PbCaF₄ (P4/mmm)
functional: optPBE-vdW
max. Γ phonon freq. (computed cell): 358.4 cm^-1
mixing energy relative to CaF₂ and PbF₂ in the Fm3̄m structure: 20.39 meV/atom

Pb₂SnSSeTe (Amm2)
functional: PBEsol
max. Γ phonon freq. (computed cell): 179.2 cm^-1
harmonic mean of the directional hole effective masses: 0.438 m0

SnHf₂GeO₈ (I4̄m2)
functional: r²SCAN
max. Γ phonon freq. (computed cell): 890.5 cm^-1
mixing energy relative to HfGeO₄ and HfSnO₄ in the I41/amd structure: 11.26 meV/atom

Fr2MnCdBrCl5 (Cm)
functional: r²SCAN
max. Γ phonon freq. (computed cell): 251.7 cm^-1
largest local magnetic moment (spin contribution): 4.565 Bohr magnetons
mixing energy relative to Fr₂Mn₂BrCl₅ and Fr₂Cd₂BrCl₅ in the Amm2 structure: 1.129 meV/atom